Within r²SCAN molecular dynamics, the O recoil in Si2N2O (disilicon dinitride oxide) (sinoite structure, axes c < b < a, bonded to 2 Si, 200-atom cell at 0 K, kicked about 3° off the line of one of its bonds, away from that neighbour, 29° from pointing at a bonded neighbour, 99° from the c axis, on a line that passes 0.5 Å from the N atom 2.7 Å ahead, one trajectory after a recoil of 20.6 eV) is found to have a closest O-Si approach in the cell of 1.20 Å and a closest Si-Si approach in the cell of 2.46 Å.